Calculated properties

[r2SCAN+rVV10] zero-bias MIM junction of FE Hf0.5Zr0.5O2(001) (Pca2_1) with Pt(111) on both sides, 8 cation planes thick, ordered alloy, fcc Pt strained to fit the film, abrupt single-domain model, polarization counted from cubic fluorite, at the interface that the polarization points away from (remark: not checked against measurements; the electrode is strained by up to 5.7%; an electrode reconstructed): 2D density of O(film)···Pt(electrode) close contacts = 7.6 per nm², d_min(O_film–Pt_electrode) = 1.98 Å, average O(film)–Pt(electrode) bond length = 1.98 Å, 2D density of Zr(film)···Pt(electrode) close contacts = 11.4 per nm², d_min(Zr_film–Pt_electrode) = 3.30 Å, average Zr(film)–Pt(electrode) bond length = 3.50 Å
[r2SCAN+rVV10] short-circuited Pt(001)/PbTiO3(001)/Pt(001) capacitor with a tetragonal P4mm film, 9 cation planes thick, ending in TiO2, fcc Pt strained to fit the film, abrupt single-domain model, at the interface that the polarization points toward (remark: not checked against measurements): 2D density of O(film)···Pt(electrode) close contacts = 13.3 per nm², d_min(O_film–Pt_electrode) = 2.37 Å, average O(film)–Pt(electrode) bond length = 2.37 Å, 2D density of Ti(film)···Pt(electrode) close contacts = 26.6 per nm², d_min(Ti_film–Pt_electrode) = 2.81 Å, average Ti(film)–Pt(electrode) bond length = 2.81 Å